DFT results

Within r²SCAN, Ta on Zr's site in PbZrO3 (space group Pbam) (remark: this charge state isn't settled) is found to have a tantalum Bader net charge at a total defect charge of +1 of 3.02 e and a tantalum Bader net charge at a total defect charge of -4 of 2.68 e.